Simulation summary

## amorphous InGaZnO4 of low density (4.75 g/cm³), O atom (neighbours Ga at 1.84 Å (which has 3 O), Zn at 1.87 Å (4 O), Zn at 1.92 Å (4 O); 2.97 Å from the defect) at an O vacancy holding one H (charge -1; as H on metal; the missing O was bonded to 1 Ga and 3 Zn; nearest metals Ga at 1.7 Å, Zn at 1.8 Å, Zn at 2.1 Å, Ga at 3.7 Å and In at 3.7 Å)
HSE06 on r2SCAN geometries results
remark: such values missed their lab check; a learned potential made the glass; it may ionize in a larger cell; metals trap two of the electrons, and in HSE06 such forms are almost never as stable as charge +1
¹⁷O QCC (C_Q): 5.20 MHz
η<sub>Q</sub>: 0.39

## α-cristobalite SiO<sub>2</sub>(101) with a surface Si–CH<sub>3</sub> density of 4.9 nm⁻², N atom (in N2O; bonded to N, and to C of the surface) of reacted N2O (turned into CH3N2O (with CH3 from the slab, on Si)), coverage = 0.61/nm2
r2SCAN ΔSCF on r2SCAN+rVV10 geometries results
remark: not checked against measurements; other products may be lower; less sure, as electrons probably drifted into a level that the hole pulls down
ΔBE(N 1s) vs. N bonded to N in N<sub>2</sub>O(g): -2.82 eV
final-state contribution to the N 1s core-level shift relative to N bonded to N in gas-phase N<sub>2</sub>O: -2.06 eV